First-principles data

formula  symmetry  system  observed  functional  remark  total (electronic + ionic) dielectric constant
AgInMg₂Se₄  I4̄2m  P = 4 GPa  -  GGA-PBEsol  doubtful  9
SiGeN2  Pmn21  -  -  r2SCAN+D3(BJ)  -  9
BaO  F-43m  -  BaO (rocksalt, Fm-3m): static permittivity = 34  r2SCAN+D3(BJ)-ATM  -  9
Li2NbAsO6  R-3  -  -  GGA-PBEsol  -  52
vacancy-ordered double perovskite Cs2ZrBr6  Fm-3m  -  -  r2SCAN+D3(BJ)  -  6
Al₂BaO₄  C2  -  -  GGA-PBEsol  -  16
Ba₂CdO₃  C2/c  -  -  r²SCAN  -  22
BeCdSe2  Cm  at 1.5 GPa  -  GGA-PBEsol  -  10
ZnCd4S2Se3  Imm2  -  -  GGA-PBEsol  doubtful  11
BeLi₂SiTe₄  I4̄  -  -  GGA-PBEsol  -  9
CuS₂Y  P2/m  -  -  GGA-PBEsol  doubtful  15
AsBiOSr₄  I4mm  fixed Sr₄SbBiO cell  -  GGA-PBEsol  doubtful  25